Simulation summary

r²SCAN+rVV10 predicts that H2O adsorbed on a full inhibitor layer of hexafluoroacetylacetone (enol) (bound by Hhfac → C5HO2F6* + ½ H2; 2.5 per nm²) on bare Ru(0001) (1.57 nm² cell) (remark: this method missed its lab check on layers' densities and losses; includes a rearrangement of the surface) has an E_ads of the molecule (negative = bound) of -0.78 eV. PBE0-D3(BJ) gives the gas-phase reaction BiMe2(iBu) → BiMe2 + iBu (remark: not checked against measurements) a bond dissociation enthalpy, ΔH_298 of 199.4 kJ/mol and a ΔS(298 K, 1 bar) for the reaction of 188 J/(mol K).